Within rev-vdW-DF2 on r2SCAN+rVV10 geometries, one Na atom on free-standing monolayer 1H-MoSe2 with a vacancy of one Mo and all its six Se neighbours (remark: not checked against measurements; the empty opening is metastable; leaving the opening costs more) is found to have a barrier to pass through the sheet from where it lands of 0.38 eV and a barrier to pass through the sheet from its deepest site of 0.35 eV.
Ir single atom + V_S(top) in free-standing 1T-TiS₂ monolayer was studied in r2SCAN+rVV10 (remark: not checked against measurements), where its barrier to pass through the sheet from where it lands (from above) equals 0.99 eV.
Within RPBE on r2SCAN+rVV10 geometries, Cd single atom + V_S(top) in free-standing 1T-PtS₂ monolayer (remark: not checked against measurements; assumes that the spin changes freely) is found to have a barrier to pass through the sheet from where it lands (from above) of 2.02 eV and a barrier to pass through the sheet from where it lands (from below) of 1.86 eV.
Within r2SCAN+rVV10, lone Li adatom on a suspended 1H-MoS₂ sheet, one layer thick, strained 6% in biaxial tension, with two nearest S vacancies on opposite surfaces (remark: not checked against measurements) is found to have a barrier to pass through the sheet from where it lands of 1.17 eV.
one H atom on free-standing graphene with a divacancy rebuilt as three pentagons and three heptagons was studied in rev-vdW-DF2 on r2SCAN+rVV10 geometries (remark: r2SCAN+rVV10 missed the one such barrier measured; bonds of the sheet break open; partly strain, at r2SCAN+rVV10's lattice constant), where its barrier to pass through the sheet from where it lands equals 2.72 eV, its energy relative to the free atom (at the transition state for passing through) equals 0.08 eV, its energy relative to ½ H2 (at the transition state for passing through) equals 2.50 eV and its energy relative to an adatom on the pristine sheet (at the transition state for passing through) equals 1.02 eV.
single Ti atom on freestanding 1T-ZrS₂ monolayer with two S vacancies at nearest sites on opposite faces was studied in r2SCAN+rVV10 (remark: not checked against measurements; the empty opening is metastable; assumes that the spin changes freely), where its barrier to pass through the sheet from where it lands equals 1.43 eV.